| Formula | Space group | Case | Method | Remark | Result |
|---|---|---|---|---|---|
| rhombohedral Pb2ZrTiO6 | R3m | point defect N_i | DFT (r2SCAN) | the spin is unsure; a lower state may be missing; the guest may have taken a host atom's site | unpaired electron count at charge -3 0.0 |
| o-HfO2 | Pca21 | point defect Sr_Hf | DFT (r2SCAN) | - | unpaired electron count at charge +2 0.0; unpaired electron count at charge -1 1; unpaired electron count at charge -2 0.0 |